Simulation summary

HSE06 predicts that B$_{2}$CSe (I$\bar{4}$2d) has a theoretical electronic band gap of 1.6 eV.
HSE06 gives TiSi$_{2}$C$_{3}$ (P3m1) ([0001] axis strained uniaxially by -3%) a theoretical electronic band gap of 2.2 eV.
optB88-vdW gives intermetallic TiAgAl$_{6}$ (P4/mmm) (keeping the TiCuAl$_{6}$ lattice) a theoretical electronic band gap of 0.0 eV.
HSE06 gives Al5N3P2 (R3m) a theoretical electronic band gap of 0.0 eV.
MS-B86bl gives intermetallic Ag$_{5}$Al (P4/mmm) a theoretical electronic band gap of 0.0 eV.
HSE06 gives ordered Ba$_{0.5}$Sr$_{0.5}$LaI$_{5}$ (C2) a theoretical electronic band gap of 3.2 eV.
HSE06 gives InGa$_{2}$BN$_{4}$ (Pm) a theoretical electronic band gap of 2.2 eV.
r2SCAN+D3(BJ)-ATM predicts that RbCdClBr$_{2}$ (P2$_{1}$/m) has a theoretical electronic band gap of 3.7 eV.
HSE06 gives intermetallic Ta$_{2}$AlSn$_{3}$ (Fmm2) a theoretical electronic band gap of 0.0 eV.
Experimentally, unstrained Ta2N (hexagonal, P63/mmc) has a band gap of 0 eV (metallic, no gap). r2SCAN+rVV10 gives ditantalum nitride (Ta$_{2}$N) (P6$_{3}$/mmc) (keeping the Re$_{2}$N lattice) a theoretical electronic band gap of 0.0 eV.
HSE06 gives ordered K$_{0.5}$Na$_{0.5}$TaO$_{3}$ (Fm$\bar{3}$m) (-1.5% biaxial strain parallel to (001)) a theoretical electronic band gap of 3.7 eV.
HSE06 predicts that Sr2BiSbO6 (C2/m) has a theoretical electronic band gap of 3.2 eV.